Simulation summary

compound, space group, case, functional, computed band gap [eV]
WFeIr2, "P4/mmm, #123", on the lattice of NbFeIr2, GGA-PBEsol, 0.0
magnesium orthotitanate, "Imma, #74", -0.8% biaxial strain in the (010) plane, r2SCAN0, 6.2
Ga6AlN2As5, "Cm, #8", -, HSE, 0.9
TiNb15, Pm-3m, -, HISS, 0.0
CsAgAu2Se2, "C2/m, #12", -, r²SCAN, 1.9
RbVCl6, C2/m, -, BLYP+U, 1.1
Zr2VCu3, "P4/mmm, #123", -, PBEsol+DMFT, 0.0
inverse Heusler Fe2CoGe, -, -1% uniaxial strain along [001], rMS-RPBEl, 0.0
TaTiRu2, P4/mmm, -, HSE, 0.0
ordered Hg0.6Zn0.4S, "R3m, #160", on the lattice of Hg3Zn2Se5, GAM, 0.0
ScSb3Se4Te2, -, "2D sheet, +1% uniaxial strain in its plane, at right angles to a shortest lattice vector", HSE, 1.3
CdNb2O6, C2/m, -1.2% biaxial strain in the (001) plane, BLYP, 3.4
ε1-copper germanide, -, -1% uniaxial strain along [100], SOGGA11, 0.0
Nb2Co3Al3, "P4mm, #99", +1.5% uniaxial strain along [110], v2-sregTM, 0.0
C2HgN2, "I-42d, #122", +3% shear strain between [110] and [001], HSE06+D3, 6.3
Mg3Zn3S4Se2, "P3m1, #156", -, HSE, 3.1